DFT results

Task: estimate the SevenNet-0+D3(BJ) (machine-learned potential) result for BaCaW<sub>2</sub>S<sub>8</sub> in I-4, No. 82.
Answer: E<sub>f</sub> -1.12 eV per atom

Task: estimate the r²SCAN-L result for Rh<sub>3</sub>Cd<sub>2</sub>Sb in P-3m1, No. 164 (remark: doubtful: it includes the strain energy of another functional's geometry).
Answer: E<sub>f</sub> -0.25 eV per atom

Task: estimate the r2SCAN meta-GGA result for Cd<sub>2</sub>OS in Cm, No. 8.
Answer: E<sub>f</sub> -0.96 eV per atom

Q: What does DFT-LDA give for ScTi<sub>2</sub>InC in P4/mmm, No. 123?
A: The E<sub>f</sub> is -0.65 eV per atom.

Q: What does optB88-vdW give for Y<sub>4</sub>N<sub>3</sub> in Pm-3m, No. 221?
A: The E<sub>f</sub> is -1.65 eV per atom.

Q: What does r2SCAN meta-GGA give for HfGa<sub>2</sub>Al in I4/mmm, No. 139?
A: The E<sub>f</sub> is -0.38 eV per atom.

Q: What does MACE-MPA-0 (machine-learned potential) give for TiCuAl in Imma?
A: The E<sub>f</sub> is -0.33 eV per atom.

Q: What does SevenNet-l3i5 (machine-learned potential) give for Ca<sub>3</sub>MgRh<sub>4</sub>N<sub>4</sub> in I4/mmm, No. 139?
A: The E<sub>f</sub> is -0.48 eV per atom.

Q: What does OFR2 give for SnPt<sub>2</sub>Se<sub>6</sub> in P-3m1, No. 164 (remark: doubtful: it includes the strain energy of another functional's geometry)?
A: The E<sub>f</sub> is -0.42 eV per atom.

Q: What does DFT (PBEsol) give for NaIn2I2Cl in C2/c?
A: The E<sub>f</sub> is -0.94 eV per atom.

Task: estimate the HSE06 hybrid DFT result for NbTa<sub>4</sub> in I4/mmm, No. 139 (remark: doubtful: it includes the strain energy of another functional's geometry).
Answer: E<sub>f</sub> 0.00 eV per atom

Task: estimate the mBEEF result for LiPbAs in P4/nmm, No. 129.
Answer: E<sub>f</sub> -0.39 eV per atom

Task: estimate the r²SCAN+SOC result for BeCu<sub>2</sub>SnSe<sub>2</sub>S<sub>2</sub> in C2, No. 5.
Answer: E<sub>f</sub> -0.55 eV per atom

Q: What does HSE06 hybrid DFT give for In<sub>3</sub>AlAs<sub>4</sub> in Pmm2, No. 25?
A: The E<sub>f</sub> is -0.42 eV per atom.

Task: estimate the r²SCAN+SOC result for CaYAu<sub>2</sub>Ga<sub>4</sub> in Amm2, No. 38.
Answer: E<sub>f</sub> -0.71 eV per atom

Q: What does AM05 give for Cr<sub>2</sub>MoCo in Fm-3m, No. 225 (remark: doubtful: it includes the strain energy of another functional's geometry)?
A: The E<sub>f</sub> is 0.18 eV per atom.